Task: estimate the PET-OMAD-S (machine-learned potential) result for a neutral Cu vacancy in PtNiCuAl (Pmmm, no. 47) (32-atom supercell, elemental reference states).
Answer: formation energy E_f 1.44 eV

Q: What does PBEsol give for a (001) film of ScAs (about 14 Å thick, with Ti for the outermost Sc)?
A: The work function Φ is 4.14 eV.